the orthorhombic Ni₂PtRu₃(1 0 0) surface (Pmma, #51) (5.6 Å film) was studied in SOGGA, where its density of states within about 0.2 eV of the Fermi level equals 1.630 states/eV per atom.